Compound; Space group; Theory; Result
CaSrB12; P4/mmm, #123; r2SCAN meta-GGA; "interband onset 2.39 eV; sunlight absorbed by an opaque piece 72 %; daylight through a 10 nm film 69 %; width of hyperbolic range 0.00 eV; mean interband ε2 from 800 to 2500 nm 0.01"
InPt2Sc2; P4/mbm, #127; r2SCAN meta-GGA; "plasma frequency 3.79 eV; rms Fermi velocity 4.51 ×10⁵ m/s; resistivity times mean free path 17.1 ×10⁻¹⁶ Ω m²; lowest plasma frequency 3.39 eV; highest plasma frequency 4.48 eV; resistivity times mean free path along best axis 12.2 ×10⁻¹⁶ Ω m²"